Compound & System & Method & Remark & Quadrupole interaction constant C_Q of the ⁷¹Ga nucleus [MHz] \\
\hline
amorphous InGaZnO4 of low density (4.75 g/cm³) & Ga atom (bonded to 4 O; 3.08 Å from the defect) at an O vacancy (charge +2; the missing O was bonded to 2 In, 1 Ga and 1 Zn; nearest metals Ga at 2.1 Å, In at 2.2 Å, In at 2.7 Å, Zn at 2.9 Å and Ga at 3.1 Å) & HSE06 on r²SCAN geometries & such values missed their lab check; a learned potential made the glass; includes a lasting rearrangement of the glass & 23.6 \\